crystal; case; theory; WBI between Zr and the ligand's donor O; min. Zr–O(hydroxo) Wiberg bond order (WBO); Zr–OH Wiberg bond order (highest value); smallest WBI between Zr and a coordinated water molecule; maximum Zr–OH₂ Wiberg bond index
[Zr(H3SiO4)(OH)2(H2O)3]⁺ cation in water; "distorted octahedral, singlet, ligand bound by 1 O, protonated at O ×3; ligand, in any protonation state: silicate"; ωB97M-V/SMD//B3LYP-D4 with no outer waters; 0.76; 0.94; 0.95; 0.30; 0.33